Calculated properties

GeSi2N4 [Pm], (001) biaxial strain, ε = +2% / vdW-DF-cx / mean electron mass 0.42 electron masses
alpha-disodium molybdate, under uniaxial strain of -0.5% in the [001] direction / LAK (remark: doubtful) / mean electron mass 4.80 electron masses
TiSi3O8 [R3m], under +2.25% shear between [0001] and [1-100] / DFT-LDA (remark: doubtful: the differences between the cells may be largely numerical noise or rounding) / mean electron mass 4.38 electron masses
LaAlTa2S8 [Cm] / DFT (PBE) / mean electron mass 0.85 electron masses